Calculated properties

formula	space group	system	functional	remark	result
rhombohedral Mg3HgS2Se2	R3m, rhombohedral	-	GW (G0W0 from r²SCAN)	-	computed direct band gap 2.362 eV
orthorhombic Ba2SrCaP2O	Cmme, orthorhombic	-	hybrid DFT (HSE06)	-	crystallographic density Dx 4.217 g cm⁻³; mean nearest-neighbour distance 2.739 Å; cell parameter a 6.718 Å; unit-cell edge length b 16.72 Å; lattice parameter c 6.736 Å
AgGa2S3Br	Cm	-	DFT-LDA	doubtful: it includes the strain energy of another functional's geometry	enthalpy of formation -0.70 eV/atom
trigonal Sc2SnN3	P-3m1, trigonal	-	DFT (PBEsol)	-	enthalpy of formation -1.18 eV/atom
orthorhombic MoCo5	Cmmm, orthorhombic	+1.5% biaxial strain in the (100) plane	DFT (r2SCAN)	-	mean atomic volume 11.5 Å^3/atom
Sc4AsSb2Bi	P2/m	at 1.5 GPa	DFT (PBEsol)	-	mean density of states in a window of roughly ±0.2 eV centred on EF 0.191 states/eV per atom
orthorhombic NbNi3	Pmmn, orthorhombic	-	DFT (r2SCAN)	-	elastic-constant Debye temperature TD 440.1 K
rhombohedral bismuth telluride	R-3m, rhombohedral	+0.8% uniaxial strain along [0001]	DFT-LDA	-	energy relative to the unstrained structure 0.233 meV atom⁻¹; uniaxial stress (+ tensile, − compressive) 0.274 GPa